{"formula": "Y2Mg3Zn2", "sg": "C2/m", "xc": "r2SCAN", "absorption cross section per unit volume of a small sphere in water from 400 to 700 nm [μm²/μm³]": 25, "absorption cross section per unit volume of a small sphere in water from 700 to 1350 nm [μm²/μm³]": 5.5}
{"formula": "Sr4AlSn3", "sg": "Pmm2", "xc": "r2SCAN", "absorption cross section per unit volume of a small sphere in water from 400 to 700 nm [μm²/μm³]": 13, "absorption cross section per unit volume of a small sphere in water from 700 to 1350 nm [μm²/μm³]": 5.3}
{"formula": "BaPt2Cd4", "sg": "P4_2/mnm", "xc": "r2SCAN", "absorption cross section per unit volume of a small sphere in water from 400 to 700 nm [μm²/μm³]": 19, "absorption cross section per unit volume of a small sphere in water from 700 to 1350 nm [μm²/μm³]": 5.9}
{"formula": "NiIr2Zn", "sg": "Cm", "xc": "r2SCAN", "absorption cross section per unit volume of a small sphere in water from 400 to 700 nm [μm²/μm³]": 11, "absorption cross section per unit volume of a small sphere in water from 700 to 1350 nm [μm²/μm³]": 3.3}
{"formula": "ErWC2", "sg": "Pnma", "xc": "r2SCAN", "absorption cross section per unit volume of a small sphere in water from 400 to 700 nm [μm²/μm³]": 13, "absorption cross section per unit volume of a small sphere in water from 700 to 1350 nm [μm²/μm³]": 7.0}
{"formula": "La4AgZn", "sg": "P4/mmm", "xc": "r2SCAN", "absorption cross section per unit volume of a small sphere in water from 400 to 700 nm [μm²/μm³]": 19, "absorption cross section per unit volume of a small sphere in water from 700 to 1350 nm [μm²/μm³]": 4.9}
{"formula": "La6SbP3S2", "sg": "C2/m", "xc": "r²SCAN+rVV10", "absorption cross section per unit volume of a small sphere in water from 400 to 700 nm [μm²/μm³]": 10, "absorption cross section per unit volume of a small sphere in water from 700 to 1350 nm [μm²/μm³]": 14}
{"formula": "Co2RuIr", "sg": "I-4m2", "xc": "r2SCAN", "absorption cross section per unit volume of a small sphere in water from 400 to 700 nm [μm²/μm³]": 7.5, "absorption cross section per unit volume of a small sphere in water from 700 to 1350 nm [μm²/μm³]": 3.2}
{"formula": "Sr2Zn3In4Ga", "sg": "P-4m2", "xc": "r2SCAN", "absorption cross section per unit volume of a small sphere in water from 400 to 700 nm [μm²/μm³]": 13, "absorption cross section per unit volume of a small sphere in water from 700 to 1350 nm [μm²/μm³]": 6.2}
{"formula": "B2 ScRu", "xc": "r2SCAN", "absorption cross section per unit volume of a small sphere in water from 400 to 700 nm [μm²/μm³]": 15, "absorption cross section per unit volume of a small sphere in water from 700 to 1350 nm [μm²/μm³]": 10}
{"formula": "Ca2Au3Zn4Ge", "sg": "P-4m2", "xc": "r2SCAN", "absorption cross section per unit volume of a small sphere in water from 400 to 700 nm [μm²/μm³]": 20, "absorption cross section per unit volume of a small sphere in water from 700 to 1350 nm [μm²/μm³]": 3.9}
{"formula": "La4RhGe", "sg": "C2/c", "xc": "r2SCAN", "absorption cross section per unit volume of a small sphere in water from 400 to 700 nm [μm²/μm³]": 16, "absorption cross section per unit volume of a small sphere in water from 700 to 1350 nm [μm²/μm³]": 5.1}